Within r²SCAN, a (1 0 -1)-oriented surface of monoclinic Ca$_4$SiN$_4$ [P2$_1$/c, monoclinic] (Ca termination above Ca and 2 N) is found to have a shift of the outer Ca atoms toward the vacuum, relative to the slab midplane of -0.35 Å.
The (100) surface of BaAl2Te4 [P4/nbm] (ending in 2 Te over BaAl2) was studied in r²SCAN+rVV10, where its shift of the outer Te atoms toward the vacuum, relative to the slab midplane equals 0.05 Å.
Within r²SCAN, the (010) surface of LaP2 [Cc] (ending in La2P over 2 P) is found to have a shift of the outer P atoms toward the vacuum, relative to the slab midplane of 0.03 Å.
Within r²SCAN, a (1 0 0)-oriented surface of tetragonal URuSb$_2$ [P4/nmm, tetragonal] (URuSb$_2$ termination above URuSb$_2$) is found to have a shift of the outer U atoms toward the vacuum, relative to the slab midplane of -0.12 Å and a shift of the outer Ru atoms toward the vacuum, relative to the slab midplane of -0.29 Å.
A (1 0 1)-oriented surface of orthorhombic TlTaS$_3$ [Pnma, orthorhombic] (Tl (out of TlS$_2$) termination above S, Tl, 2 S (out of TlS$_2$) and Ta) was studied in r²SCAN, where its shift of the outer Tl atoms toward the vacuum, relative to the slab midplane equals -0.49 Å.
Within r²SCAN+U, a (01-15)-oriented surface of rhombohedral CaVO$_2$ [R-3m, rhombohedral] (half a layer of O termination above half a layer of V, half a layer of O and Ca) is found to have a shift of the outer O atoms toward the vacuum, relative to the slab midplane of -0.25 Å.
A (0001)-oriented surface of hexagonal CaCuSb [P6$_3$/mmc, hexagonal] (half a layer of Ca termination above CuSb) was studied in r²SCAN, where its shift of the outer Ca atoms toward the vacuum, relative to the slab midplane equals -0.46 Å.
A (0001)-oriented surface of trigonal Y$_3$C$_2$ [P-3m1, trigonal] (Y termination above C) was studied in r²SCAN+rVV10, where its shift of the outer Y atoms toward the vacuum, relative to the slab midplane equals -0.05 Å.
Within r²SCAN, a (0 1 0)-oriented surface of orthorhombic Au$_2$InSn [Pmmn, orthorhombic] (half a layer of InSn termination above 2 Au) is found to have a shift of the outer In atoms toward the vacuum, relative to the slab midplane of -0.28 Å and a shift of the outer Sn atoms toward the vacuum, relative to the slab midplane of 0.14 Å.
The (210) surface of TbN [Fm-3m] (ending in TbN over TbN) was studied in r²SCAN, where its shift of the outer Tb atoms toward the vacuum, relative to the slab midplane equals -0.11 Å and its shift of the outer N atoms toward the vacuum, relative to the slab midplane equals -0.19 Å.
A (10-10)-oriented surface of hexagonal potassium fluorogermanate [P6$_3$mc, hexagonal] (half a layer of K termination above F) was studied in r²SCAN, where its shift of the outer K atoms toward the vacuum, relative to the slab midplane equals -0.34 Å.
A (1 0 0)-oriented surface of orthorhombic Ba$_3$SiS$_5$ [Pnma, orthorhombic] (Ba termination above S and 2 S) was studied in r²SCAN+rVV10, where its shift of the outer Ba atoms toward the vacuum, relative to the slab midplane equals -0.35 Å.